According to HSE06+D3, silicon mononitride (space group P63/mmc) has a magnetic moment per atom of 0.00 μB per atom.